Q: What does r2SCAN+rVV10 give for the reaction O-H* + Ru(tmm)(CO)3 → O-Ru(CO)3(tmm·H)* (Ru(tmm)(CO)3 = tricarbonyl(trimethylenemethane)ruthenium) at a full inhibitor layer of aniline (bound by aniline + OH* → C6H6N* + H2O; 2.3 per nm²) on hydroxylated monoclinic ZrO2(-111), with 4.5 bridging OH per nm² (1.33 nm² cell) (remark: not checked against measurements; from a constrained structure, not a true saddle; the true top may be higher)?
A: The ΔETS (vs. separated reactants) is 0.93 eV, the activation barrier from the adsorbed state is 1.80 eV and the TS energy on the inhibited surface relative to that on the uninhibited surface, each at its best site is 0.70 eV.

Task: estimate the ωB97M-V//r2SCAN+rVV10 result for the reaction Ru(tmm)(CO)3 → Ru(tmm)(CO)2* + CO (Ru(tmm)(CO)3 = tricarbonyl(trimethylenemethane)ruthenium) at a full inhibitor layer of 2,2,6,6-tetramethyl-3,5-heptanedione (enol) (bound by Hthd + OH* → C11H19O2* + H2O; 1.4 per nm²), less one molecule per cell, on OH-terminated amorphous SiO2 (4.1 OH nm⁻²) (1.45 nm² cell) (remark: not checked against measurements; from a constrained structure, not a true saddle; one patch of a glass that a learned potential made; the constraint may raise the top; the slab has a lower form).
Answer: ΔETS (vs. separated reactants) 1.37 eV, activation barrier from the adsorbed state 2.25 eV and TS energy on the inhibited surface relative to that on the uninhibited surface, each at its best site 0.53 eV

Task: estimate the rev-vdW-DF2//r2SCAN+rVV10 result for the reaction [C4H9O3P]H* + HfCl4 → [C4H9O3P]HfCl3* + HCl at a full inhibitor layer of butylphosphonic acid (bound by BuPO3H2 + OH* → PC4H10O3* + H2O; 3.3 per nm²), less one molecule per cell, on amorphous HfO2 with 6.7 OH per nm² (1.19 nm² cell) (remark: not checked against measurements; one patch of a glass that a learned potential made; the reference layer relaxed to a lower form).
Answer: ΔETS (vs. separated reactants) -0.62 eV, activation barrier from the adsorbed state 0.89 eV, reaction energy with the products still adsorbed, referenced to the separated reactants -0.87 eV and overall reaction energy, separated reactants to separated products -0.75 eV

Task: estimate the optB88-vdW//r2SCAN+rVV10 result for the reaction O-H* + HfCl4 → O-HfCl3* + HCl at a full inhibitor layer of ethanol (bound by EtOH + OH* → C2H5O* + H2O; 5.4 per nm²), less one molecule per cell, on OH-terminated amorphous Al2O3 (7.2 OH nm⁻²) (1.11 nm² cell) (remark: not checked against measurements; one patch of a glass that a learned potential made; the slab has a lower form).
Answer: ΔETS (vs. separated reactants) -0.56 eV, activation barrier from the adsorbed state 0.98 eV, TS energy on the inhibited surface relative to that on the uninhibited surface, each at its best site 0.96 eV, reaction energy with the products still adsorbed, referenced to the separated reactants -0.65 eV and overall reaction energy, separated reactants to separated products -0.83 eV

Q: What does optB88-vdW//r2SCAN+rVV10 give for the reaction Hf(NEtMe)4 → Hf(NEtMe)3* + NEtMe* (Hf(NEtMe)4 = tetrakis(ethylmethylamido)hafnium) at a full inhibitor layer of 3-hexyne (bound by hexyne → C6H9* + ½ H2; 3.2 per nm²), less one molecule per cell, on bare Ru(0001) surface (1.57 nm² cell) (remark: not checked against measurements; a structure isn't fully relaxed; from a constrained structure, not a true saddle)?
A: The ΔETS (vs. separated reactants) is 1.67 eV, the activation barrier from the adsorbed state is 2.60 eV and the TS energy on the inhibited surface relative to that on the uninhibited surface, each at its best site is 3.99 eV.

Q: What does HSE06-D3(BJ)//r2SCAN+rVV10 give for the reaction N-H* + HfCp2Me2 → N-Hf(C5H5)2Me* + CH4 (HfCp2Me2 = bis(cyclopentadienyl)dimethylhafnium) at a full inhibitor layer of acetic acid (bound by AcOH + NH2* → C2H3O2* + NH3; 4.3 per nm²), less one molecule per cell, on amorphous Si3N4 with 4.3 NH2 and 4.3 NH per 100 Å² of surface (1.16 nm² cell) (remark: not checked against measurements; its edge-sharing tetrahedra may be unusually reactive; one patch of a glass that a learned potential made; the slab has a lower form)?
A: The ΔETS (vs. separated reactants) is 0.71 eV, the activation barrier from the adsorbed state is 1.65 eV, the TS energy on the inhibited surface relative to that on the uninhibited surface, each at its best site is 0.78 eV, the reaction energy with the products still adsorbed, referenced to the separated reactants is -1.50 eV and the overall reaction energy, separated reactants to separated products is -1.33 eV.

Task: estimate the rev-vdW-DF2//r2SCAN+rVV10 result for the reaction [C4H7O]* + MoO2Cl2 → Cl* + [C4H7O]MoO2Cl* at a full inhibitor layer of butanal (bound by butanal → C4H7O* + ½ H2; 5.6 per nm²) on bare TiN(100) slab (1.78 nm² cell) (remark: not checked against measurements; the top may be a constrained point on the way into the layer).
Answer: ΔETS (vs. separated reactants) 0.66 eV

Task: estimate the optB88-vdW//r2SCAN+rVV10 result for the reaction MoCp2H2 → C10H11Mo* + H* (by C-H scission; MoCp2H2 = bis(cyclopentadienyl)dihydridomolybdenum) at a full inhibitor layer of butanethiol (bound by BuSH → C4H9* + S* + ½ H2; 2.7 per nm²) on bare W(110) surface (1.48 nm² cell) (remark: not checked against measurements; the inhibitors move aside, over an unknown barrier; the top may be a constrained point on the way into the layer).
Answer: ΔETS (vs. separated reactants) 0.06 eV